First-principles data

r²SCAN gives LuCo2Ge2 in I4/mmm an atomic volume of 15.0 Å³ per atom.
rMS-RPBEl predicts that TiV2 in Fd-3m has an atomic volume of 15.0 Å³ per atom.
HSE06 gives Pb6ZnTe7 in I4/mmm an atomic volume of 33.4 Å³ per atom.
MACE-MPA-0 (machine-learned potential) predicts that Mg2PbGeBi4 in I-4 has an atomic volume of 38.0 Å³ per atom.
HSE06 predicts that La2AuZn in Pm has an atomic volume of 27.6 Å³ per atom.
r²SCAN predicts that Pt6InSi in P4/mmm has an atomic volume of 15.4 Å³ per atom.
SevenNet-l3i5 (machine-learned potential) gives Ga2Al5P4Sb3 in R3m (+3% biaxial strain in the (11-20) plane) an atomic volume of 25.4 Å³ per atom.
BLYP predicts that MgCd4S2Se3 in R3m has an atomic volume of 29.3 Å³ per atom.
r²SCAN gives NbSi3C4 in Cm an atomic volume of 11.3 Å³ per atom.
r²SCAN+D3(BJ) predicts that Hf2SnSSe5 in P3m1 (+0.8% uniaxial strain along [11-20]) has an atomic volume of 25.3 Å³ per atom.
PBEsol+D3 gives InGa5Sb6 in R3 an atomic volume of 29.0 Å³ per atom.
LDA gives Cs2AgAuTiS4 in C222 (at 2 GPa) an atomic volume of 24.1 Å³ per atom.